First-principles data

crystal, symmetry, system, functional, remark, result
tetragonal copper dialuminide, I4/mcm, "unsupported 2.83-nm-thick nanosheet with (110) faces, made, [001] transport at 300 K, 27 atomic layers, two Al-terminated surfaces with an as-cut outer Al–Cu interlayer distance of 0.77 Å", RPBE on rescaled r²SCAN geometries, not checked against measurements, ballistic conductance per width 37.3 G₀/nm; ballistic conductance per cross-sectional area 1.00 ×10¹⁵ S/m²; ratio to the bulk's ballistic conductance per area 0.888; ratio to the bulk's conductivity (at the same constant relaxation time) 0.788
amorphous In-Ga-Zn oxide (In:Ga:Zn = 5:1:6), -, "O atom (neighbours Ga at 1.85 Å (which has 4 O), In at 2.03 Å (5 O), In at 2.18 Å (5 O); 2.85 Å from the defect) at an O vacancy holding one H (charge +1; as H on metal; the missing O was bonded to 3 In; nearest metals In at 2.1 Å, In at 2.3 Å, In at 2.6 Å, In at 2.9 Å and In at 3.3 Å)", HSE06 ΔSCF on r²SCAN geometries, "not checked against measurements; a learned potential made the glass; without the cell's charged background, about 0.2 eV higher per unit of positive charge", core-level O 1s binding-energy shift (relative to its element's mean in the defect-free film) 0.37 eV
non-crystalline SiO2 with 4.1 surface OH groups per square nanometer, -, "reaction O-H* + CCTBA → O-Co2(CO)6(C6H10·H)* (CCTBA = dicobalt hexacarbonyl tert-butylacetylene), cell footprint 1.45 nm²", HSE06-D3(BJ)//r²SCAN+rVV10, r2SCAN+rVV10 missed its lab check on barriers; one patch of a glass that a learned potential made; the adsorbed and transition states count from slightly different forms of the surface; the reference surface relaxed to a lower form; the slab has a lower form, activation barrier (from the adsorbed state) 1.33 eV
a-InGaZnO (In:Ga:Zn = 3:1:1), -, "In atom (bonded to 5 O; 3.86 Å from the defect) at an O vacancy (charge 0; the missing O was bonded to 2 In and 2 Zn; nearest metals In at 1.8 Å, Zn at 2.0 Å, Zn at 2.1 Å, In at 2.4 Å and Zn at 3.2 Å)", HSE06 on r²SCAN geometries, "such values missed their lab check, which had only other elements; a learned potential made the glass; the sign means little, as η is near 1", quadrupole coupling C_Q of ¹¹⁵In -222 MHz
HF-aided reaction of liquid water with Si(SiH3)3-Cl (a cluster model of silicon after a halogen etch) that breaks the Si-Cl bond, -, "3 additional explicit H₂O, etchant at 1 mol L⁻¹, associative reaction path", ωB97M-V/C-PCM//B3LYP-D4, this method missed its lab check, "Gibbs energy of the reactant complex relative to the separated reactants (25 °C) 34.3 kJ/mol; Gibbs energy of the intermediate relative to the separated reactants (adduct, 25 °C) 30.7 kJ/mol; Gibbs energy of the second transition state relative to the separated reactants (Si-Cl breaks and H transfer, 25 °C) 40.0 kJ/mol; Gibbs energy of the product complex relative to the separated reactants (25 °C) 32.9 kJ/mol"
bond-breaking step that turns adsorbed SiHCH3 into adsorbed SiCH3 plus hydrogen adatom on Ni/Si-terminated NiSi(111), -, -, r²SCAN+rVV10//rev-vdW-DF2, the same calculation in rev-vdW-DF2 missed its lab check; the surface itself rearranges; the saddle is mainly another motion than the bond's breaking, activation barrier from the adsorbed reactant 0.23 eV
wurtzite GaN co-doped with Sr (4.17% of cation sites) and Zr (4.17% of cation sites), -, "unstressed single-domain crystal, disorder represented by a single Ga44Sr2Zr2N48 quasirandom cell", r²SCAN+rVV10, not checked against measurements, elastic constant C11 320 GPa; elastic constant C12 135 GPa; elastic constant C13 105 GPa; elastic constant C33 337 GPa; elastic constant C44 84 GPa
SiHCl2 adsorbed on Mo(321), -, -, rev-vdW-DF2, -, net Bader charge on the adsorbate -0.89 e; work function change on adsorption (one adsorbate per 1.11 nm²) 0.12 eV; highest harmonic wavenumber of the adsorbate 1400 cm-1
"aqueous conversion of [Ce(OH)3(H2O)4]⁺ (pentagonal bipyramidal, singlet) to [CeO(OH)(H2O)4]⁺ (octahedral, singlet)", -, water in the balanced reaction taken as liquid, ωB97M-V/SMD//B3LYP-D4 with no outer waters, not checked against measurements, standard Gibbs energy change at 25 °C -0.7 kJ/mol
bare Si(001)-2×1 surface with one Sn atom buried just below the reaction site, -, "reaction SiH2Cl2(g) → SiHCl2* + H* (dissociative adsorption) at the two atoms of one dimer (bare Si and bare Si), cell cross-section 2.36 nm² parallel to the surface", transition-state theory on r²SCAN+rVV10, this method missed its lab check on barriers, "log10 of the rate of crossing the barrier in s⁻¹ (from the gas at 1 Torr, per free site, 400 °C) 2.4; log10 of the rate of crossing the barrier in s⁻¹ (from the gas at 1 Torr, per free site, 600 °C) 2.2; log10 of the rate of crossing the barrier in s⁻¹ (from the gas at 1 Torr, per free site, 800 °C) 2.1; log10 of the rate of crossing the barrier in s⁻¹ (from the gas at 1 Torr, per free site, 1000 °C) 2.1; log10 of the rate constant of crossing the barrier in s⁻¹ (from the adsorbed state, 400 °C) 11.0; log10 of the rate constant of crossing the barrier in s⁻¹ (from the adsorbed state, 600 °C) 11.3"
cubic platinum, Fm-3m, magnesium on a platinum site at a coherent twin boundary (CTB) on (111), r²SCAN, this method missed its lab check, change in the fault energy per 1% of sites (estimated for a dilute random solution) -2.9 mJ/m²
aqueous cleavage of the Si-O bond of Si(OPO(OH)2)(OSiH3)2-OSiH3 (a cluster model of SiO2) by HF, -, "3 additional explicit H₂O, etchant at 1 mol L⁻¹, associative reaction path", PBE0-D3(BJ)/SMD//B3LYP-D4, this method missed its lab check, Gibbs energy of the product complex relative to the separated reactants (25 °C) -17.7 kJ/mol
Se-substitutional Cl in freestanding ML 1T-SnSe2, -, -, HSE06, -, most stable charge with Fermi level in mid gap 1 e; highest stable charge 1 e; lowest stable charge 0.00 e
SiO2/GaN (polar faces), -, "O vacancy (charge 0; 4.4 Å into the amorphous SiO2 from the interface at the Ga face (0001) of GaN; nearest its centre are Si at 1.4 Å, Si at 1.4 Å and O at 2.3 Å) in a stack", PBEsol on HSE06 geometries, atoms' shifts narrowly missed their lab check; one small model of the interface, initial-state Si 2p binding-energy shift caused by the defect (mean over 2 atoms 1.4 Å from the defect's centre) -0.15 eV; initial-state O 1s binding-energy shift caused by the defect (one atom 2.3 Å from the defect's centre) 0.10 eV; initial-state O 1s binding-energy shift caused by the defect (mean over 3 atoms 2.5 Å from the defect's centre) -0.02 eV; initial-state O 1s binding-energy shift caused by the defect (one atom 2.6 Å from the defect's centre) 0.01 eV; initial-state O 1s binding-energy shift caused by the defect (one atom 2.7 Å from the defect's centre) -0.04 eV; initial-state O 1s binding-energy shift caused by the defect (one atom 3.2 Å from the defect's centre) 0.02 eV
one Y atom on suspended single-layer 1H-MoS2 with a pair of neighbouring V_S in the upper face, -, adatom site after deposition from below, r²SCAN+rVV10, this method missed its lab check, height above the sheet's mid-plane -3.00 Å
wurtzite ZnO co-doped with Li (8.33% of cation sites) and Al (8.33% of cation sites), -, "0 GPa, Zn40Li4Al4O48 quasirandom supercell, single configuration", LDA, not checked against measurements, longitudinal sound speed along c at open circuit 6.40 km/s